Calculated properties

compound	space group	system	functional	remark	result
gas-phase reaction Ag(NEt2) → Ag + NEt2	-	-	a collision-limit estimate on r2SCAN-D4//PBE0-D3(BJ)	not checked against measurements	upper limit of log10 k∞ (k∞ in s⁻¹) at 200 °C 2.8; upper limit of log10 k∞ (k∞ in s⁻¹) at 300 °C 5.2; upper limit of log10 k∞ (k∞ in s⁻¹) at 400 °C 6.8
Mo(110) slab, initially bare, with S surface coverage of 3.6 atoms per square nanometre	-	reaction 1/2 S2(g) → S(surface), 0.84 nm² supercell	RPBE//r2SCAN+rVV10	r2SCAN+rVV10 missed its lab check	integral reaction energy at this coverage, averaged from zero coverage -3.41 eV; interval-averaged reaction energy (coverage from 1.2/nm² to the current coverage) -3.47 eV
bare Cu(111)	-	C atom (bonded to 4 C) of intact adsorbed tBuCOOH, coverage 1.14 per nm²	r2SCAN on r2SCAN+rVV10 geometries	-	atoms-in-molecules (AIM) charge on C in the ground state 0.10 e
amorphous Ga-Zn-O with Ga:Zn = 1:5	-	Zn atom (neighbours O at 1.89, 1.97 and 2.04 Å; nearest metal Ga at 2.61 Å; 2.54 Å from the defect) at an O vacancy holding one H (charge 0; as H on metal; the missing O was bonded to 2 Ga and 1 Zn; nearest metals Ga at 1.9 Å, Ga at 2.0 Å, Ga at 2.5 Å, Zn at 2.5 Å and Zn at 3.1 Å)	HSE06 on r2SCAN geometries	a learned potential made the glass; this form is never the stable one in HSE06	s-orbital spin population in the atom's PAW sphere 0.026 electrons; p-orbital spin population in the atom's PAW sphere 0.027 electrons; d spin density integrated over the atom's PAW sphere 0.032 electrons
sinoite (disilicon dinitride oxide)	-	Ce dopant on a Si site (CeSi)	HSE06	less sure for a partly filled d or f shell; the host's gap may be too narrow; not checked against measurements	(1+/0) CTL above the VBM 0.45 eV; (1+/0) CTL below the CBM 6.15 eV; (0/1−) CTL above the VBM 3.41 eV; (0/1−) CTL below the CBM 3.18 eV; (1−/3−) CTL above the VBM 6.09 eV; (1−/3−) CTL below the CBM 0.51 eV
underdense amorphous InGaZnO4 of density 4.75 g/cm³	-	O atom (bonded to 3 In; 2.03 Å from the defect) at interstitial H (charge +1; as a hydroxyl; nearest metals Ga at 2.5 Å, In at 2.8 Å, In at 2.9 Å, In at 3.0 Å and In at 3.0 Å)	r2SCAN	not checked against measurements; a learned potential made the glass; includes a lasting rearrangement of the glass; without the cell's charged background, about 0.2 eV higher per unit of positive charge; with the core hole its sign may differ	initial-state O 1s core-level binding energy shift relative to the O average in the defect-free film 0.06 eV; ΔEB(O 1s, initial state) with respect to the same site in the defect-free cell 0.46 eV
a free-standing (101) film of 4 cation layers cut from polar orthorhombic (Pca21) Hf0.5Zr0.5O2	-	polar axis c, Hf and Zr in alternate planes, with 3 H2O taken up on each face and 1 × (H⁺ taken off on the positive face and H⁺ added on the negative face) per 37 Å² cell	r2SCAN+rVV10	not checked against measurements; sensitive to the arrangement of H; the k-mesh can miss a band edge	ionization potential of the positively poled surface 6.89 eV; ionization energy (IE) at the face with negative polarization charge 5.77 eV; EA of the positively polarized surface 2.22 eV; electron affinity of the negative polar surface 1.10 eV; computed energy gap (counting any surface states) 4.67 eV
gaseous Cu(hfac)(vtms)	-	10 Pa in 100 Pa of N2, hfac: hexafluoroacetylacetonate, vtms: vinyltrimethylsilane, SiC5H12	unimolecular rate theory on ωB97M-V//PBE0-D3(BJ)	this method missed its lab check on main-group rates	log10 of the upper-bound overall first-order rate of one-step unimolecular decomposition in s⁻¹ at 100 °C -3.9; log10 of the upper-bound overall first-order rate of one-step unimolecular decomposition in s⁻¹ at 200 °C 1.1; log10 of the upper-bound overall first-order rate of one-step unimolecular decomposition in s⁻¹ at 300 °C 4.4; log10 of the upper-bound overall first-order rate of one-step unimolecular decomposition in s⁻¹ at 400 °C 6.4; temperature where the upper bound to the summed rate of one-step unimolecular decomposition pathways equals 0.01 s⁻¹ 130 °C
HCl adsorbed on chlorinated monoclinic HfO2(-111), with 2.3 terminal Cl and 6.9 bridging Cl per nm²	-	coverage 0.76 per nm², intact	r2SCAN+rVV10	not checked against measurements	adsorption energy (negative if bound) -0.28 eV
polar orthorhombic (Pca21) Hf0.5Zr0.5O2 with Ni on 6.25% of the cation sites and compensating vacancies on 3.12% of the O sites	-	stress-free, one quasi-random Hf15Zr15Ni2O62 cell	HSE06	not checked against measurements	polycrystalline bulk modulus in the Hill approximation 204 GPa; polycrystalline shear modulus in the Hill approximation 98 GPa
amorphous In-Ga-Zn oxide (In:Ga:Zn = 1:3:2)	-	O atom (of those within 4 Å) whose 1s level changes most at an O vacancy (charge +2)	LAK with a full core hole on r2SCAN geometries	such values missed their lab check; a learned potential made the glass; some sites include a lasting rearrangement of the glass	3-site mean of the normalised first moment M1/M0 of the O K-edge XAS for absorbers bonded to 3 Ga (528–548 eV integration window, 1 eV broadening, calibrated against the measured ZnO peak) 538.58 eV; 3-site mean of the normalised first moment M1/M0 of the O K-edge XAS for absorbers bonded to 1 In, 2 Ga and 1 Zn (528–548 eV integration window, 1 eV broadening, calibrated against the measured ZnO peak) 538.61 eV; ΔE_onset at the O K absorption edge (same atom, with defect minus without), mean over 16 sites -0.14 eV; ΔE_onset (O K-edge XAS, same atom with defect minus without, min over 16 sites) -1.45 eV; O K-edge absorption onset shift relative to the same atom without the defect, maximum over 16 sites 0.75 eV; spread (1 s.d.) of the X-ray absorption onset shift at the oxygen K edge among 16 sites 0.66 eV
decomposition step of surface-bound cyclic C(CH2CH3)CH2CH2CH2CH2 to cyclic C(CH2CH3)CH2CH2CH2CH plus adsorbed H on Ru(0001)	-	-	harmonic transition-state theory on optB88-vdW//rev-vdW-DF2	the same calculation in rev-vdW-DF2 missed its lab check on barriers; the saddle is mainly another motion than the bond's breaking	log10 kf(200 °C) in s⁻¹ 10.7; log10 kf(300 °C) in s⁻¹ 11.1; log10 kf(400 °C) in s⁻¹ 11.4; log10 of the reverse reaction rate per site in s⁻¹ at unit coverages and 300 °C 4.4
zinc-blende GaP	F-43m	Y on Ga's site, neutral, 1e20 defects/cm³	r2SCAN + T-matrix and Boltzmann transport	this method missed its lab check	κL reduction at 300 K 68 %; excess thermal resistivity at 300 K 20 m K/kW
silicon-I	-	Au at a substitutional site (AuSi), charge state -1, free-carrier scattering neglected	r2SCAN + T-matrix and Boltzmann transport	this method missed its lab check on dopants that give free carriers; rough, as its electronic state depends on the k-points; sensitive to a small gap between the defect's levels	defect concentration for a 10% reduction in lattice thermal conductivity at 300 K 8.2e+17 cm⁻³; defect concentration for a 50% reduction in lattice thermal conductivity at 300 K 2.3e+19 cm⁻³
the 180° domain wall on (21-30) in wurtzite GaN	-	an IDB* with a kink every 2½ cells, whose step moves those kinks, at -1% biaxial strain across the polar axis	r2SCAN+rVV10	-	d_mean(Ga) inside a domain 1.934 angstrom; average bond length of Ga at the domain wall 1.927 angstrom; average Ga bond length at the saddle point of domain-wall motion 1.924 angstrom
wurtzite AlN	P63mc	vacancy of Al next to interstitial H, charge 0, spin 1, about Cs symmetry, nucleus: Al with 4 N at 1.87 to 1.89 Å, 1.87 Å from the atom with the most spin, mean of 2 alike, the lower in isotropic coupling's size of 2 such	DD-PBE0 on HSE06 geometries	-	²⁷Al nuclear quadrupole coupling constant (NQCC) 2.60 MHz; Voronoi spin population of the atom -0.002 electrons
the aqueous equilibrium [Ag(S2O3)(H2O)]⁻ + S2O3²⁻ ⇌ [Ag(S2O3)2]³⁻ + H2O	-	ligand, in any protonation state: thiosulfate	PBE0-D3(BJ)/SMD//B3LYP-D4 with 12 explicit outer waters	the same calculation in ωB97M-V/SMD missed its lab check; the method's mean absolute error on like measurements is 2.2 log units	log₁₀ K_bind (25 °C) 10.0
aqueous-phase scission of the silicon–oxygen bond in Si(OSiH3)F2-OSiH3 (a molecular model for SiO2) by the H2PO4⁻ ion	-	microsolvated by 3 extra waters, 1 mol/L etchant, associative route	ωB97M-V/C-PCM//B3LYP-D4	this method missed its lab check; the change with temperature is unreliable	log10(k_Eyring/s⁻¹) per bond at 80 °C with 1 mol/L etchant 5.3; log10(k_Eyring/s⁻¹) per bond at 160 °C with 1 mol/L etchant 4.6
rubidium–lanthanum neutral-atom pair in isolation	-	state: lowest found, energy reference: free atoms	scalar-relativistic LDA	not checked against measurements	interatomic potential at 0.8 Å 597.2 eV; interatomic potential at 0.9 Å 383.6 eV; interatomic potential at 1 Å 257.4 eV; interatomic potential at 1.1 Å 176.9 eV; interatomic potential at 1.2 Å 122.5 eV; interatomic potential at 1.3 Å 85.66 eV
amorphous SiOₓ with x = 1.75 (modelled as Si40O70)	-	one Ar atom, at one cell's lowest site, centred 3.25 Å from the nearest atom of the undisturbed glass, closest contact Ar to O 3.28 Å, at rest	r2SCAN+rVV10	the glass is a bond-switching model	harmonic wavenumber ν̃ of the highest-frequency guest mode in a rigid glass matrix 80 cm⁻¹; 2nd highest guest harmonic frequency in the frozen-host approximation 50 cm⁻¹; 3rd highest harmonic eigenfrequency of the guest with the glass immobilised 30 cm⁻¹
the aqueous cleavage of the Si-N bond of Si(SiH3)(NH2)2-NHSiH3 (a cluster model of silicon-rich nitride) by acid hydrolysis with H3O⁺	-	3 further explicit waters, etchant at 1 mol/L, associative path	r2SCAN-D4/SMD//B3LYP-D4	this method missed its lab check; no saddle was found, so a constrained structure stands in for it	G(TS4) − G(separated reactants) for Si-N cleavage at 25 °C -34.9 kJ mol⁻¹
cation–anion co-doped tetragonal Hf0.5Zr0.5O2 (P42/nmc) with Al on 12.5% of cation sites and F on 6.25% of anion sites	-	zero pressure, one Hf14Zr14Al4O60F4 SQS	HSE06	not checked against measurements; the tetragonal cell is distorted, and is tetragonal only on average	computed energy gap (counting any defect levels) 5.86 eV
lithium–bromine neutral-atom pair in isolation	-	spin-polarized (unrestricted), lowest state found	scalar-relativistic LDA	unlike r2SCAN's	number of unpaired electrons (nα − nβ) at r = 0.1 Å 0.00
single Mg adatom on a free-standing pristine 1H-MoSe2 monolayer	-	-	HSE06+rVV10 on r2SCAN+rVV10 geometries	the same calculation in r2SCAN+rVV10 missed its lab check; the saddle is unconfirmed	saddle-point energy for permeation relative to the free atom 2.52 eV